Computed values

| formula | system | method | remark | result |
|---|---|---|---|---|
| (101) surface of α-cristobalite SiO2 with a single-silanol density of 4.9 nm⁻² | O atom (in C9H17N2O3Zr; bonded to H and O; donating an H bond to O) of the adsorbed product of the step O-Zr(C5H5)(NMe2)2* + O3 → O-Zr(C5H5)(NMe2)(NMeCH2-OOOH)* (earlier: ZrCp(NMe2)3 binds at O-H and loses NMe2 as HNMe2), adsorbed at an areal density of 0.61/nm² | HSE06 ΔSCF on r2SCAN+rVV10 geometries | its lab check passed, but had no case like this; the product may have lower forms; less sure, as electrons probably drifted into a level that the hole pulls down | O 1s BE (vs. E_vac of the adsorbate-free surface, one-point calibration to experiment) 539.20 eV; O 1s binding energy shift relative to the substrate peak 1.25 eV |
| baddeleyite-type hafnium(IV) oxide | substitutional niobium impurity at the hafnium site (Nb(Hf)), energetically preferred configuration in each charge state | HSE06 hybrid DFT | the supercell may bias an open shell's anisotropy; not checked against measurements | lowest principal value of the force dipole tensor at defect charge q = 0 (positive when it dilates the crystal) -4.3 eV; second-largest principal component of the elastic dipole tensor for charge state 0 (positive if the defect expands the lattice) -1.9 eV; highest principal component of the elastic dipole tensor, P_max (charge state 0, positive for expansion of the host) -0.7 eV |